Calculated properties

* uncovered cubic TaN(100) in a distorted form, full inhibitor layer of (dimethylamino)trimethylsilane (bound by SiMe3(NMe2) → SiC5H14N* + ½ H2), 1.9 molecules per nm² in a 1.54 nm² surface cell: r2SCAN+rVV10 (remark: its electronic state is in doubt) maximum opening diameter after the weakest-bound molecule is lost 5.1 Å, A$_{vdW}$/A$_{surface}$, with A$_{vdW}$ the area covered by the molecules' van der Waals spheres 0.79, diameter of the largest pinhole in the layer 4.8 Å, mean top-atom height of the adsorbed molecules above the surface 5.0 Å